Computed values

Within DFT (r2SCAN), Co2 Sc1 Sn1 (Fm-3m) is found to have a nearest neighbours (Co–Sn) of 2.69 Å and a nearest neighbours (Sc–Co) of 2.69 Å.

Within DFT (r2SCAN), Ca2 In1 Sn2 (P4/mbm) is found to have an interband ε2 (3 eV) of 12 and an interband ε2 (5 eV) of 6.5.